Calculated properties

Compound	Space group	System	Functional	Remark	Result
AlN	-	Ca–Ca complex (CaAl–CaAl), charge -1, spin 1/2, about Cs symmetry, nucleus: Al with 4 N at 1.87 to 1.90 Å, 4.5 Å from the atom with the most spin, mean of 2 alike	PBEsol on HSE06 geometries	-	atomic spin population (Voronoi partitioning) 0.005 electrons
monoclinic HfO2	No. 14	Ti–C complex (TiHf–CO), charge +1, spin 1/2, on the O site with 3 Hf at a mean 2.08 Å, about C1 symmetry, nucleus: Ti with 1 C at 1.96 Å and 6 O at 1.99 to 2.23 Å, part of the defect, 1.96 Å from the atom with the most spin	r²SCAN on HSE06 geometries	this charge is never the stable one	atomic spin population (Voronoi partitioning) 0.103 electrons
rutile TiO2	No. 136	Os substituting for Ti (OsTi), charge -1, spin 1/2, about C2h symmetry, nucleus: Os with 6 O at 2.00 to 2.06 Å, part of the defect and with the most spin	DD-PBE0 on HSE06 geometries	-	atomic spin population (Voronoi partitioning) 0.748 electrons
4H-SiC	-	pair made of vanadium substituting for Si and F substituting for C, 4H polytype, charge +3, spin 1/2, on the quasi-cubic site of C and the quasi-cubic site of Si, about C1 symmetry, nucleus: V with 4 C at 1.89 to 2.18 Å and 3 Si at 2.56 to 2.62 Å, part of the defect and with the most spin	DD-PBE0 on HSE06 geometries	-	atomic spin population (Voronoi partitioning) 0.932 electrons
Si	-	C–Bi complex (CSi–BiSi), charge 0, spin 1/2, about C3v symmetry, nucleus: Si with 3 Si at 2.33 to 2.34 Å and 1 Bi at 2.65 Å, 4.42 Å from the atom with the most spin, mean of 3 alike	PBEsol on HSE06 geometries	-	atomic spin population (Voronoi partitioning) 0.070 electrons
rutile SnO2	No. 136	In substituting for Sn (InSn), charge 0, spin 1/2, about Cs symmetry, nucleus: Sn with 6 O at 2.01 to 2.17 Å, 2.17 Å from the atom with the most spin	PBEsol on HSE06 geometries	-	atomic spin population (Voronoi partitioning) -0.005 electrons
alpha-Al2O3	R-3c	Ta on Al's site, charge +1, spin 1/2, about C1 symmetry, nucleus: Ta with 6 O at 1.91 to 2.09 Å, part of the defect and with the most spin	hybrid DFT (HSE06)	-	atomic spin population (Voronoi partitioning) 0.720 electrons; s-projected spin magnetization within the atom's PAW sphere 0.095 electrons; site-projected net spin of p character (PAW sphere) 0.002 electrons; atomic d spin population ρ_d (PAW sphere) 0.733 electrons; f-projected spin magnetization within the atom's PAW sphere 0.001 electrons
zircon-type HfSiO4	-	F–B complex (FO–BSi), charge +1, spin 1/2, about Cs symmetry, nucleus: Si with 4 O at 1.62 to 1.63 Å, 3.2 Å from the atom with the most spin	PBEsol on HSE06 geometries	-	atomic spin population (Voronoi partitioning) -0.001 electrons
Ge	-	Cd at a substitutional site (CdGe), at the measured lattice, charge 0, spin 1, about C3v symmetry, nucleus: Ge with 4 Ge at 2.41 to 2.45 Å, 2.41 Å from the atom with the most spin, mean of 3 alike	DD-PBE0 on HSE06 geometries	probably depends on the cell's size; sensitive to the k-mesh	atomic spin population (Voronoi partitioning) 0.011 electrons
bixbyite Y2O3	-	Si–N complex (SiY–NO), charge -1, spin 1/2, on the Y site with 6 O at a mean 2.28 Å, about C1 symmetry, nucleus: Si with 3 O at 1.69 to 1.73 Å and 1 N at 1.74 Å, part of the defect, 3.77 Å from the atom with the most spin	r²SCAN on HSE06 geometries	this charge is never the stable one	atomic spin population (Voronoi partitioning) 0.005 electrons
monoclinic Ga2O3	-	Au substituting for Ga (AuGa), charge +1, spin 1/2, on the Ga site with 6 O at a mean 2.00 Å, about C1 symmetry, nucleus: Au with 6 O at 1.99 to 2.25 Å, part of the defect and with the most spin	PBEsol on HSE06 geometries	-	atomic spin population (Voronoi partitioning) 0.371 electrons
baddeleyite (ZrO2)	-	Sc–Cl complex (ScZr–ClO), charge -1, spin 1/2, on the O site with 3 Zr at a mean 2.09 Å, about C1 symmetry, nucleus: Zr with 7 O at 2.03 to 2.30 Å, 4.0 Å from the atom with the most spin	r²SCAN on HSE06 geometries	-	atomic spin population (Voronoi partitioning) 0.028 electrons
zinc-blende SiGe	-	Co substituting for Si (CoSi), an ordered alloy, charge -1, spin 1, about Cs symmetry, nucleus: Si with 4 Ge at 2.39 to 2.41 Å, 3.92 Å from the atom with the most spin, mean of 2 alike	hybrid DFT (HSE06)	-	atomic spin population (Voronoi partitioning) 0.015 electrons; s-projected spin magnetization within the atom's PAW sphere 0.002 electrons; site-projected net spin of p character (PAW sphere) 0.003 electrons; atomic d spin population ρ_d (PAW sphere) 0.001 electrons
HfZrO4	No. 7	Sc–Ga complex (ScHf–GaHf), polar orthorhombic phase, Hf and Zr in alternate (001) planes, charge -1, spin 1/2, about C1 symmetry, nucleus: Hf with 7 O at 2.03 to 2.26 Å, 3.75 Å from the atom with the most spin	r²SCAN on HSE06 geometries	this charge is never the stable one	atomic spin population (Voronoi partitioning) -0.001 electrons
A-La2O3	-	vacancy–Y complex (VO–YLa), charge -1, spin 1/2, on the O site with 6 La at a mean 2.73 Å, about C1 symmetry, nucleus: La with 7 O at 2.37 to 2.91 Å, 3.73 Å from the atom with the most spin	hybrid DFT (HSE06)	this charge is never the stable one; the defect's images may have set the spin's place	atomic spin population (Voronoi partitioning) 0.078 electrons; site-projected net spin of p character (PAW sphere) 0.003 electrons; atomic d spin population ρ_d (PAW sphere) 0.034 electrons; f-projected spin magnetization within the atom's PAW sphere 0.009 electrons
InP	-	In-on-P antisite defect (InP), charge +3, spin 1/2, about Cs symmetry, nucleus: In with 3 In at 2.87 to 3.06 Å and 2 P at 3.00 to 3.30 Å, part of the defect and with the most spin	PBEsol on HSE06 geometries	this charge is never the stable one	atomic spin population (Voronoi partitioning) 0.240 electrons
GaP	-	Cu substituting for Ga (CuGa), charge 0, spin 1, about C3v symmetry, nucleus: Cu with 4 P at 2.27 to 2.32 Å, part of the defect and with the most spin	hybrid DFT (HSE06)	sensitive to the k-mesh	atomic spin population (Voronoi partitioning) 0.381 electrons; s-projected spin magnetization within the atom's PAW sphere -0.005 electrons; site-projected net spin of p character (PAW sphere) 0.032 electrons; atomic d spin population ρ_d (PAW sphere) 0.287 electrons
GaN	-	Zn–Mn complex (ZnGa–MnGa), charge -1, spin 2, about Cs symmetry, nucleus: Mn with 4 N at 1.89 to 2.01 Å, part of the defect and with the most spin	PBEsol on HSE06 geometries	-	atomic spin population (Voronoi partitioning) 3.554 electrons
Si2N2O	Cmc21	F on O's site next to N on O's site, charge +1, spin 1/2, about Cs symmetry, nucleus: Si with 4 N at 1.70 to 1.74 Å, 1.7 Å from the atom with the most spin, mean of 2 alike	hybrid DFT (HSE06)	-	atomic spin population (Voronoi partitioning) 0.003 electrons; s-projected spin magnetization within the atom's PAW sphere -0.004 electrons; site-projected net spin of p character (PAW sphere) -0.008 electrons; atomic d spin population ρ_d (PAW sphere) 0.007 electrons
GaAs	-	Mn substituting for Ga (MnGa), charge 0, spin 2, about C3v symmetry, nucleus: Mn with 4 As at 2.50 to 2.52 Å, part of the defect and with the most spin	r²SCAN on HSE06 geometries	-	atomic spin population (Voronoi partitioning) 4.435 electrons
diamond (C)	-	Na at a substitutional site (NaC), charge 0, spin 3/2, about Td symmetry, nucleus: C with 4 C at 1.48 to 1.55 Å, 1.48 Å from the atom with the most spin, mean of 12 alike	r²SCAN on HSE06 geometries	-	atomic spin population (Voronoi partitioning) -0.004 electrons